We ran PET-OMAD-S+D3(BJ) (machine-learned potential) on SrSeS in Cmcm (remark: without LO-TO splitting) and found that its highest zone-center phonon is 337 cm⁻¹. We ran vdW-DF3-opt2 on KAgTe in P-6m2 (remark: without LO-TO splitting) and found that its highest zone-center phonon is 145 cm⁻¹. When Ba2CrO4 in I4/mmm is calculated with SevenNet-l3i5 (machine-learned potential) (remark: without LO-TO splitting), the highest zone-center phonon is 454 cm⁻¹. When MgScIrRh in F-43m is calculated with PBEsol (remark: without LO-TO splitting), the highest zone-center phonon is 315 cm⁻¹.